{"compound": "GeHf3O8", "space_group": "C2/m", "system": "in the Ti3GeO8 lattice", "method": "HSE06", "remark": "doubtful: the cells may differ in a second way, such as a distortion that only some of them made, so their differences needn't come from the stated change", "calculated band gap [eV]": 4.9}
{"compound": "Hf2N2Se", "space_group": "P-3m1", "method": "PBEsol", "calculated band gap [eV]": 0.5}
{"compound": "AlGa5Mn4Ru2", "space_group": "I4mm", "method": "optB88-vdW", "remark": "not the ground state", "calculated band gap [eV]": 0.0}
{"compound": "Mg3Sc4Zr", "space_group": "P4/mmm", "method": "HSE06", "calculated band gap [eV]": 0.0}